Calculated properties

1. tetragonal TaV<sub>5</sub>Cr<sub>2</sub> (space group I4/mmm): DFT (PBEsol) bulk modulus 213 GPa
2. SnY4SbS2 (space group P2/m): hybrid DFT (HSE06) bulk modulus 71 GPa
3. monoclinic NaLiPb<sub>2</sub>S<sub>3</sub> (space group Cm): hybrid DFT (HSE06) bulk modulus 23 GPa
4. hexagonal Ta<sub>3</sub>NbCr<sub>3</sub> (space group P-6m2): PET-OMat-S (machine-learned potential) bulk modulus 219 GPa
5. LaYO3 (space group R-3): hybrid DFT (HSE06) bulk modulus 128 GPa
6. orthorhombic Ta<sub>2</sub>Ni<sub>3</sub>PdAu<sub>2</sub> (space group C222): DFT (r2SCAN) bulk modulus 225 GPa
7. trigonal Na<sub>2</sub>Ta<sub>2</sub>SeS<sub>3</sub> (space group P3m1): PET-OMAD-S (machine-learned potential) bulk modulus 77 GPa
8. hexagonal Zr<sub>3</sub>RhPd<sub>2</sub>Al<sub>3</sub> (space group P-62m): DFT (PBEsol) bulk modulus 149 GPa
9. MgZr6Bi2 (space group P-62m): SevenNet-0 (machine-learned potential) bulk modulus 93 GPa
10. tetragonal La<sub>2</sub>ScTe<sub>2</sub>S<sub>2</sub> (space group I4/mmm): MACE-MPA-0 (machine-learned potential) bulk modulus 62 GPa
11. CsPbTlBr6 (space group P312): SevenNet-0 (machine-learned potential) bulk modulus 14 GPa
12. tetragonal MgLaY (space group I4mm): PET-MAD-S 1.6 (machine-learned potential) bulk modulus 34 GPa
13. Hf7TiMo6 (space group Pm): PET-MAD-S 1.6 (machine-learned potential) bulk modulus 147 GPa
14. hexagonal Y<sub>2</sub>Pd<sub>6</sub>Sb<sub>3</sub> (space group P-62m): MACE-MPA-0 (machine-learned potential) bulk modulus 77 GPa
15. rhombohedral MgCd<sub>3</sub>S<sub>2</sub>Se<sub>2</sub> (space group R3m): DFT (PBEsol) bulk modulus 55 GPa
16. cubic Be<sub>6</sub>CdHgS<sub>8</sub> (space group F-43m): PET-MAD-S 1.6 (machine-learned potential) bulk modulus 85 GPa
17. Y4SiSeS2 (space group P2/m): hybrid DFT (HSE06) bulk modulus 83 GPa
18. orthorhombic Ti<sub>2</sub>AgAu<sub>3</sub> (space group Imma): PET-OMat-S (machine-learned potential) bulk modulus 119 GPa
19. tetragonal Hf<sub>2</sub>RuSi<sub>2</sub> (space group P4/mbm): DFT (PBEsol) bulk modulus 191 GPa
20. CuIrIn4 (space group P4/mmm): DFT (PBEsol) bulk modulus 92 GPa
21. tetragonal CoNiAu<sub>2</sub>Sn<sub>8</sub> (space group I4/mmm): hybrid DFT (HSE06) bulk modulus 85 GPa
22. AuAg4 (space group I4/m): PET-MAD-S 1.6 (machine-learned potential) bulk modulus 92 GPa
23. tetragonal PtCu<sub>6</sub> (space group I4/mmm): PET-OMat-S (machine-learned potential) bulk modulus 154 GPa
24. tetragonal CoPt<sub>5</sub>Cu<sub>4</sub> (space group P4/mmm): MACE-MPA-0 (machine-learned potential) bulk modulus 187 GPa
25. Na4CuAgCl6 (space group Cmmm): DFT (r2SCAN) bulk modulus 33 GPa
26. monoclinic Ga<sub>5</sub>P<sub>3</sub>As<sub>2</sub> (space group Cm): MACE-MPA-0 (machine-learned potential) bulk modulus 77 GPa
27. AgGeSiP3 (space group P1): PET-OMAD-S (machine-learned potential) bulk modulus 85 GPa
28. Ga6P5As (space group C2): GFN1-xTB (tight binding) bulk modulus 67 GPa
29. monoclinic CsKCdPbO<sub>4</sub> (space group P2/m): MACE-MPA-0 (machine-learned potential) bulk modulus 68 GPa
30. monoclinic CdSr<sub>2</sub>Ca<sub>2</sub>O<sub>5</sub> (space group Cm): SevenNet-l3i5 (machine-learned potential) bulk modulus 93 GPa
31. monoclinic AgInSe<sub>2</sub>O<sub>8</sub> (space group C2/m): MACE-MPA-0 (machine-learned potential) bulk modulus 36 GPa
32. hexagonal Hf<sub>6</sub>GeAs<sub>2</sub> (space group P-62m): DFT (PBEsol) bulk modulus 146 GPa